Simulation summary

Crystal & Symmetry & Case & Theory & Incompressibility [GPa] \\
\hline
CaFeRhP$_{2}$ & F222, #22 & F222-ordered & PET-OMat-S (machine-learned potential) & 70 \\